HSE06 on r2SCAN geometries predicts that an O atom (neighbours Zn at 2.07 Å (which has 4 O), In at 2.10 Å (3 O), In at 2.13 Å (5 O), In at 2.27 Å (6 O); 4.04 Å from the defect) at an O vacancy holding one H (charge 0; as H on metal; the missing O was bonded to 3 In; nearest metals In at 2.1 Å, In at 2.2 Å, In at 2.8 Å, In at 2.9 Å and In at 3.5 Å) in non-crystalline In-Zn oxide of metal composition In:Zn = 2:1 (remark: a learned potential made the glass; the structure isn't a minimum in HSE06; this form is never the stable one in HSE06) has a s contribution to the local spin moment in the PAW sphere of 0.008 electrons and a np↑ − np↓ within the atomic PAW sphere of 0.095 electrons.